Simulation summary

HfGaAl (Pmma)
functional: PET-MAD-S 1.6 (machine-learned potential)
wavenumber of the lowest-lying optical phonon at the Brillouin zone centre (negative if imaginary): 68.36 1/cm

BaMgYWO6 (Cm)
functional: PBEsol
wavenumber of the lowest-lying optical phonon at the Brillouin zone centre (negative if imaginary): 113.1 1/cm

SrRuO3 (I4/mcm), +1% biaxial strain in the (110) plane
functional: r2SCAN
wavenumber of the lowest-lying optical phonon at the Brillouin zone centre (negative if imaginary): -78.58 1/cm

PbCdSnS3 (P3m1)
functional: HSE06
wavenumber of the lowest-lying optical phonon at the Brillouin zone centre (negative if imaginary): 36.49 1/cm

Nb3Mo3AgAl (Pmm2)
functional: PET-OMat-S (machine-learned potential)
wavenumber of the lowest-lying optical phonon at the Brillouin zone centre (negative if imaginary): 82.38 1/cm

Pb3Ga2O6 (I4/mmm)
functional: PBEsol
wavenumber of the lowest-lying optical phonon at the Brillouin zone centre (negative if imaginary): -69.19 1/cm
one-third of the trace of the high-frequency dielectric tensor: 7.387
n∞ (orientational average): 2.718

Ba2MgS2I2 (I4/mmm)
functional: r2SCAN
wavenumber of the lowest-lying optical phonon at the Brillouin zone centre (negative if imaginary): 53.87 1/cm
one-third of the trace of the high-frequency dielectric tensor: 4.354
n∞ (orientational average): 2.087
birefringence Δn (ne − no): 0.012

KNiF2Cl2 (P4/mmm), on the lattice of KTiF2Cl2
functional: r2SCAN
wavenumber of the lowest-lying optical phonon at the Brillouin zone centre (negative if imaginary): 75.83 1/cm

Cu2Si (P-62m)
functional: PBEsol
wavenumber of the lowest-lying optical phonon at the Brillouin zone centre (negative if imaginary): 88.28 1/cm
phonon contribution to the basal-plane electrical resistivity at 300 K: 14.81 μΩ-cm
c-axis electron-phonon resistivity at 300 K: 15.68 μΩ-cm
λ: 0.298
electron mean free path λ (300 K): 12.05 nm

SO3 (sulfuric anhydride) (P2_1/c), +1.5% shear, axes [001] and [010]
functional: SevenNet-l3i5+D3(BJ) (machine-learned potential)
wavenumber of the lowest-lying optical phonon at the Brillouin zone centre (negative if imaginary): 34.71 1/cm

VC (vanadium monocarbide) (Cmcm), fixed VB cell
functional: HSE06
wavenumber of the lowest-lying optical phonon at the Brillouin zone centre (negative if imaginary): -86.34 1/cm

HfZr2N (C2), uniaxial strain ∥ [100]: +1%
functional: PBEsol
wavenumber of the lowest-lying optical phonon at the Brillouin zone centre (negative if imaginary): 87.44 1/cm